Simulation summary

Task: estimate the r2SCAN result for Co4SnGe [Pmc21].
Answer: magnetic moment 0.59 μB per atom

Task: estimate the r2SCAN result for lanthanum copper oxide (La₂CuO₄) [I4/mmm, No. 139] (on the lattice of Nd2CuO4).
Answer: computed band gap 0.00 eV